Ti2CN(001) (space group #59), 12.0 Å thin film
functional: DFT (PBE)
density of states within about 0.2 eV of the Fermi level: 0.306 states/eV per atom

LuNi2B2C(100) (space group #139), 3.4 Å thin film
functional: DFT (PBEsol)
density of states within about 0.2 eV of the Fermi level: 0.510 states/eV per atom

HfSi2(100) (space group #70), 5.1 Å thin film
functional: DFT (PBE)
density of states within about 0.2 eV of the Fermi level: 0.441 states/eV per atom

EuRh2As2 (space group I4/mmm), (100) surface, 4.0 Å film
functional: DFT (PBEsol)
density of states within about 0.2 eV of the Fermi level: 1.498 states/eV per atom
spin polarisation near the Fermi level: 42.92 %
largest spin moment on one atom: 6.511 μB

TaSnS2Se2 (space group #6), 2D sheet, 1L
functional: DFT (PBE)
density of states within about 0.2 eV of the Fermi level: 0.421 states/eV per atom

MoWSi4(100) (space group #65), 6.8 Å thin film
functional: DFT (PBEsol)
density of states within about 0.2 eV of the Fermi level: 0.633 states/eV per atom

ZrTiN(100) (space group #31), 7.8 Å thin film
functional: DFT (PBE)
density of states within about 0.2 eV of the Fermi level: 0.809 states/eV per atom

Bi2SbGaTe6 (space group Cm)
functional: rev-vdW-DF2
remark: doubtful
density of states within about 0.2 eV of the Fermi level: 0.170 states/eV per atom

SrCu2Ga(11-20) (space group #166), 8.4 Å thin film
functional: DFT (r2SCAN)
density of states within about 0.2 eV of the Fermi level: 0.608 states/eV per atom

TiCrSb2(10-10) (space group #164), 7.0 Å thin film
functional: DFT (PBEsol)
density of states within about 0.2 eV of the Fermi level: 0.676 states/eV per atom
spin polarisation near the Fermi level: 3.25 %
largest spin moment on one atom: 2.785 μB

Rb2SbCl6(111) (space group #225), 5.8 Å thin film
functional: DFT (PBEsol)
density of states within about 0.2 eV of the Fermi level: 0.377 states/eV per atom

InGaO2 (space group #156), 2D sheet, 1L
functional: DFT (LDA)
density of states within about 0.2 eV of the Fermi level: 0.123 states/eV per atom

NiFe, (101) film, about 10 Å thick ({111} on the underlying cubic axes), with Ru for the outermost Fe
functional: DFT (PBE)
density of states within about 0.2 eV of the Fermi level: 1.148 states/eV per atom
spin polarisation near the Fermi level: -18.64 %
largest spin moment on one atom: 2.598 μB

CoNiGeSi (space group P21/m), (010) surface, 8.1 Å film
functional: DFT (PBE)
density of states within about 0.2 eV of the Fermi level: 0.617 states/eV per atom

HfTiNbN3(110) (space group #107), 6.6 Å thin film
functional: DFT (PBEsol)
density of states within about 0.2 eV of the Fermi level: 0.456 states/eV per atom

YAuGe (space group P63mc), (11-20) surface, 4.5 Å film
functional: DFT (PBE)
remark: doubtful
density of states within about 0.2 eV of the Fermi level: 0.319 states/eV per atom

AlWCN (space group P3m1), (11-20) surface, 7.8 Å film
functional: DFT (PBE)
density of states within about 0.2 eV of the Fermi level: 0.333 states/eV per atom

ZrGa2 (space group #65)
functional: DFT (LDA)
density of states within about 0.2 eV of the Fermi level: 0.347 states/eV per atom

fcc Ti(110), 14.3 Å thin film
functional: DFT (PBEsol)
density of states within about 0.2 eV of the Fermi level: 1.588 states/eV per atom

FeIr3 (space group Pm-3m), (111) surface, 6.5 Å film
functional: DFT (PBEsol)
remark: doubtful
density of states within about 0.2 eV of the Fermi level: 1.538 states/eV per atom

ZrGeSi (space group Fdd2), (010) surface, 6.8 Å film
functional: DFT (PBE)
density of states within about 0.2 eV of the Fermi level: 0.685 states/eV per atom

PtCoO2(11-20) (space group #166), 5.7 Å thin film
functional: DFT (PBE)
density of states within about 0.2 eV of the Fermi level: 0.639 states/eV per atom

IrCo2(100) (space group #71), 6.4 Å thin film
functional: DFT (PBE)
remark: doubtful
density of states within about 0.2 eV of the Fermi level: 2.095 states/eV per atom

TiNbC2 (space group #166)
functional: DFT (LDA)
density of states within about 0.2 eV of the Fermi level: 0.317 states/eV per atom
mean Fermi velocity: 6.069 10⁵ m/s